First-principles data

Q: What does DFT-r2SCAN give for K₇(O₂)₆Cl (R3̄)?
A: The magnetic moment is 0.3 Bohr magnetons per atom.

Q: What does r²SCAN+U+rVV10 give for the thallium neptunium vanadium chloride TlNpVCl₆ (P3̄1c)?
A: The magnetic moment is 0.0 Bohr magnetons per atom.

Q: What does r²SCAN+U give for the nickel platinum niobium oxide NiPtNbO₆ (P4₂nm)?
A: The magnetic moment is 0.3 Bohr magnetons per atom.

Task: estimate the DFT-r2SCAN result for the sodium copper fluoride NaCu₄F₈ (C2/m).
Answer: magnetic moment 0.2 Bohr magnetons per atom

Q: What does DFT-r2SCAN give for the yttrium manganese ruthenium boride Y₂MnRu₅B₂ (P4/mbm)?
A: The magnetic moment is 0.2 Bohr magnetons per atom.

Task: estimate the DFT-r2SCAN result for Gd₅Ru₂ intermetallic (C2/c).
Answer: magnetic moment 5.3 Bohr magnetons per atom

Task: estimate the r²SCAN+rVV10 result for the cesium gallium titanium sulfide Cs₂GaTiS₄ (Fddd).
Answer: magnetic moment 0.0 Bohr magnetons per atom

Task: estimate the DFT-r2SCAN result for the potassium lithium rhodium fluoride K₃Li₂RhF₉ (P3̄m1).
Answer: magnetic moment 0.1 Bohr magnetons per atom

Q: What does DFT-r2SCAN give for Cr₂Pt₉Zn intermetallic (P4/mmm)?
A: The magnetic moment is 0.0 Bohr magnetons per atom.

Q: What does DFT-r2SCAN give for the cesium silver oxide Cs₃Ag₂O₄ (Cmcm)?
A: The magnetic moment is 0.0 Bohr magnetons per atom.

Q: What does DFT-r2SCAN give for Mn₄Pt₁₅Zn intermetallic (P4/mmm)?
A: The magnetic moment is 0.9 Bohr magnetons per atom.

Q: What does DFT-r2SCAN give for Co₃Pt₇ intermetallic (C2/m)?
A: The magnetic moment is 0.9 Bohr magnetons per atom.

Q: What does DFT-r2SCAN give for NbV₈Al₂ intermetallic (C2/m)?
A: The magnetic moment is 0.0 Bohr magnetons per atom.

Task: estimate the r²SCAN+rVV10 result for RbTl2UCl8 (P2/m).
Answer: magnetic moment 0.1 Bohr magnetons per atom

Q: What does DFT-r2SCAN give for Cr2IrB2 (Cmcm)?
A: The magnetic moment is 0.0 Bohr magnetons per atom.

Task: estimate the DFT-r2SCAN result for CaGd4ON4 (I4/m).
Answer: magnetic moment 2.8 Bohr magnetons per atom

Task: estimate the DFT-r2SCAN result for the lithium silver tin fluoride Li₂AgSnF₈ (Cmmm).
Answer: magnetic moment 0.0 Bohr magnetons per atom

Q: What does r²SCAN+U give for the cesium lithium plutonium iodide Cs₂LiPuI₅ (Cmc2₁)?
A: The magnetic moment is 0.7 Bohr magnetons per atom.

Q: What does DFT-r2SCAN give for the barium manganese germanide BaMn₂Ge₂ (I4/mmm)?
A: The magnetic moment is 0.0 Bohr magnetons per atom.

Q: What does DFT-r2SCAN give for the barium silver germanide Ba₄AgGe (C2/c)?
A: The magnetic moment is 0.0 Bohr magnetons per atom.

Task: estimate the r²SCAN+U result for CdNiF5 (C2/c).
Answer: magnetic moment 0.0 Bohr magnetons per atom

Q: What does DFT-r2SCAN give for URhSn intermetallic (P6̄2m)?
A: The magnetic moment is 0.0 Bohr magnetons per atom.

Q: What does DFT-r2SCAN give for RbBa2RuO5 (Immm)?
A: The magnetic moment is 0.0 Bohr magnetons per atom.

Task: estimate the DFT-r2SCAN result for Ir₂MnAl intermetallic (P4/mmm).
Answer: magnetic moment 0.0 Bohr magnetons per atom